Calculated properties

According to r²SCAN+rVV10, the reaction H(surface) + 1/2 F2(g) → F(surface) + 1/2 H2(g) on Si0.5Ge0.5(100)-(2×1) with one H on each dimer atom, after exchanging 6.5 H per nm² for F (1.23 nm² cell) (remark: this method missed its lab check on metals; a rebuilt layer, which a real surface needn't reach; one random arrangement of the alloy) has a ΔE_r averaged over coverage from 0 to this value of -3.62 eV.
According to rev-vdW-DF2//r²SCAN+rVV10, the reaction HBr(g) → HBr(surface, split or whole) on HBr-covered Si(100), 5.1 molecules/nm² adsorbed on the clean p(2×2) buckled-dimer reconstruction (1.18 nm² cell) (remark: r2SCAN+rVV10 missed its lab check on metals; a rebuilt layer, which a real surface needn't reach) has a ΔE_r averaged over coverage from 0 to this value of -2.14 eV and a ΔE_r averaged over the coverage interval starting at 3.4 nm⁻² and ending at this coverage of -0.81 eV.
At the rev-vdW-DF2//r²SCAN+rVV10 level, the reaction H(g) → H(surface) on H-adsorbed Mo(110) (θ = 28.6 H/nm², initially adsorbate-free surface) (0.84 nm² cell) (remark: r2SCAN+rVV10 missed its lab check; a rebuilt layer, which a real surface needn't reach) shows a ΔE_r averaged over coverage from 0 to this value of -2.72 eV.
According to RPBE//r²SCAN+rVV10, the reaction HCl(g) → HCl(surface, split or whole) on HCl-adsorbed bixbyite In2O3(111) (10.1 HCl/nm², initially bare) (1.78 nm² cell) (remark: not checked against measurements; a rebuilt layer, which a real surface needn't reach) has a ΔE_r averaged over coverage from 0 to this value of -0.78 eV and a ΔE_r averaged over the coverage interval starting at 6.8 nm⁻² and ending at this coverage of -0.40 eV.
At the RPBE//r²SCAN+rVV10 level, the reaction 1/2 F2(g) → F(surface) on F-adsorbed Al(110) (θ = 8.9 F/nm², initially adsorbate-free surface) (0.90 nm² cell) (remark: r2SCAN+rVV10 missed its lab check; a rebuilt layer, which a real surface needn't reach) shows a ΔE_r averaged over coverage from 0 to this value of -4.26 eV and a ΔE_r averaged over the coverage interval starting at 6.7 nm⁻² and ending at this coverage of -4.28 eV.
At the r²SCAN+rVV10 level, the reaction 1/2 Br2(g) → Br(surface) on Br-covered TiN(100) at a coverage of 1.4 Br atoms/nm², starting from the clean surface (0.71 nm² cell) (remark: not checked against measurements) shows a ΔE_r averaged over coverage from 0 to this value of -2.54 eV.
According to rev-vdW-DF2//r²SCAN+rVV10, the reaction OH(surface) + 1/2 Cl2(g) → Cl(surface) + 1/2 O2(g) + 1/2 H2(g) on hydroxylated bixbyite Y2O3(111) [3.1 bridging OH nm⁻², 3.1 OH nm⁻² → Cl] (1.94 nm² cell) (remark: not checked against measurements) has a ΔE_r averaged over coverage from 0 to this value of 0.91 eV.
At the r²SCAN+rVV10 level, the reaction Br(g) → Br(surface) on Br-adsorbed Cu(111) (θ = 4.6 Br/nm², initially adsorbate-free surface) (0.66 nm² cell) (remark: this method missed its lab check) shows a ΔE_r averaged over coverage from 0 to this value of -3.38 eV.
According to HSE06//r²SCAN+rVV10, the reaction O(surface) + Br2(g) → 2 Br(surface) + 1/2 O2(g) on initially bare wurtzite-structure ZnO(10-10) in which each of 6.0 O per nm² has been replaced by 2 Br (1.34 nm² cell) (remark: not checked against measurements) has a ΔE_r averaged over coverage from 0 to this value of -0.46 eV.
At the HSE06//r²SCAN+rVV10 level, the reaction O(surface) + F2(g) → 2 F(surface) + 1/2 O2(g) on rearranged, initially bare monoclinic HfO2(001) surface in which 0.9 O atoms per nm² have each been replaced by 2 F (1.05 nm² cell) (remark: not checked against measurements; a rebuilt layer, which a real surface needn't reach) shows a ΔE_r averaged over coverage from 0 to this value of -5.97 eV.
According to HSE06//r²SCAN+rVV10, the reaction 1/2 O2(g) → O(surface) on diamond (100) surface, initially bare with (2×1) symmetric dimers, with 7.9 × 10¹⁴ O atoms/cm² adsorbed (1.01 nm² cell) (remark: r2SCAN+rVV10 missed its lab check on metals; a rebuilt layer, which a real surface needn't reach; r2SCAN+rVV10's magnetism here may be an artefact) has a ΔE_r averaged over coverage from 0 to this value of -2.74 eV and a ΔE_r averaged over the coverage interval starting at 4.0 nm⁻² and ending at this coverage of -2.64 eV.
According to r²SCAN+rVV10, the reaction NH2(surface) + 1/2 F2(g) → F(surface) + 1/2 N2(g) + H2(g) on β-Si3N4(0001) with 6.0 NH2 and 6.0 NH per nm², after replacing 6.0 NH2 per nm² by F (1.50 nm² cell) (remark: not checked against measurements) has a ΔE_r averaged over coverage from 0 to this value of -2.83 eV.
At the rev-vdW-DF2//r²SCAN+rVV10 level, the reaction O(g) → O(surface) on O-covered Ge(100) at 1.6 O atoms/nm², starting from the clean p(2×2) buckled-dimer surface (1.28 nm² cell) (remark: r2SCAN+rVV10 missed its lab check on metals; a rebuilt layer, which a real surface needn't reach) shows a ΔE_r averaged over coverage from 0 to this value of -5.52 eV.
According to rev-vdW-DF2//r²SCAN+rVV10, the reaction HBr(g) → Br(surface) + 1/2 H2(g) on initially bare Ir(111), after adsorbing 7.9 Br per nm² (0.76 nm² cell) (remark: r2SCAN+rVV10 missed its lab check) has a ΔE_r averaged over coverage from 0 to this value of -1.04 eV.
According to RPBE//r²SCAN+rVV10, the reaction HCl(g) → HCl(surface, split or whole) on otherwise bare anatase TiO2(101) slab carrying 0.9 adsorbed HCl per nm² (1.16 nm² cell) (remark: not checked against measurements) has a ΔE_r averaged over coverage from 0 to this value of -0.42 eV.
At the rev-vdW-DF2//r²SCAN+rVV10 level, the reaction OH(surface) + HBr(g) → Br(surface) + H2O(g) on reconstructed hydroxylated (0001) surface of hexagonal La2O3 with 10.0 of its OH groups per nm² replaced by bromine (1.20 nm² cell) (remark: not checked against measurements; a rebuilt layer, which a real surface needn't reach) shows a ΔE_r averaged over coverage from 0 to this value of -0.72 eV and a ΔE_r averaged over the coverage interval starting at 7.5 nm⁻² and ending at this coverage of -0.62 eV.
According to r²SCAN+rVV10, the reaction 1/2 I2(g) → I(surface) on I-covered NiAl(110) at a coverage of 13.0 I atoms/nm², starting from the clean surface (0.92 nm² cell) (remark: this method missed its lab check; a rebuilt layer, which a real surface needn't reach) has a ΔE_r averaged over coverage from 0 to this value of -0.94 eV and a ΔE_r averaged over the coverage interval starting at 8.7 nm⁻² and ending at this coverage of -0.02 eV.
At the r²SCAN+rVV10 level, the reaction NH3(g) → N(surface) + 3/2 H2(g) on initially bare Ru(0001), after adsorbing 5.3 N per nm² (0.76 nm² cell) (remark: this method missed its lab check) shows a ΔE_r averaged over coverage from 0 to this value of -0.06 eV.
At the r²SCAN+rVV10 level, the reaction O(surface) + F2(g) → 2 F(surface) + 1/2 O2(g) on rearranged form of fluorinated β-Ga2O3(010), with terminal F and bridging F, after replacing 4.4 O per nm² by 2 F each (1.37 nm² cell) (remark: not checked against measurements; a rebuilt layer, which a real surface needn't reach) shows a ΔE_r averaged over coverage from 0 to this value of -4.19 eV.
At the HSE06//r²SCAN+rVV10 level, the reaction HBr(g) → HBr(surface, split or whole) on HBr/MgO(100) (0.7 molecules nm⁻² adsorbed on the clean surface) (1.41 nm² cell) (remark: not checked against measurements) shows a ΔE_r averaged over coverage from 0 to this value of -1.32 eV.
According to HSE06//r²SCAN+rVV10, the reaction HF(g) → F(surface) + 1/2 H2(g) on F-covered AlN(10-10) at a coverage of 4.3 F atoms/nm², starting from the clean surface (0.93 nm² cell) (remark: not checked against measurements; a rebuilt layer, which a real surface needn't reach) has a ΔE_r averaged over coverage from 0 to this value of -1.21 eV.
At the RPBE//r²SCAN+rVV10 level, the reaction HCl(g) → HCl(surface, split or whole) on α-cristobalite SiO2(101) with an initial single-silanol density of 4.9 nm⁻², following HCl adsorption at 1.2 nm⁻² (1.63 nm² cell) (remark: not checked against measurements) shows a ΔE_r averaged over coverage from 0 to this value of -0.18 eV and a ΔE_r averaged over the coverage interval starting at 0.6 nm⁻² and ending at this coverage of -0.12 eV.
According to r²SCAN+rVV10, the reaction O(g) → O(surface) on O-covered RuAl(110) at a coverage of 16.0 O atoms/nm², starting from the clean surface (1.00 nm² cell) (remark: this method missed its lab check; a rebuilt layer, which a real surface needn't reach; r2SCAN+rVV10's magnetism here may be an artefact) has a ΔE_r averaged over coverage from 0 to this value of -6.83 eV.
At the r²SCAN+rVV10 level, the reaction OH(surface) + 1/2 Cl2(g) → Cl(surface) + 1/2 O2(g) + 1/2 H2(g) on hydroxylated α-Al2O3(0001) with 15.3 bridging OH/nm², after substitution of 5.1 OH/nm² by Cl (1.37 nm² cell) (remark: not checked against measurements; a rebuilt layer, which a real surface needn't reach) shows a ΔE_r averaged over coverage from 0 to this value of 1.90 eV.